crystal & space group & functional & V/N [A^3/atom] \\
\hline
CsNa2AgCl4 & Cmcm & r2SCAN+rVV10 & 26.8 \\
Y$_{2}$Hf$_{3}$Ge$_{4}$ & P4$_{1}$2$_{1}$2, #92 & r²SCAN & 20.4 \\
Ta$_{2}$PdSe$_{4}$S$_{2}$ & C2/m, #12 & r2SCAN+rVV10 & 21.5 \\
PbAu$_{2}$F$_{8}$ & I422, #97 & r²SCAN & 16.8 \\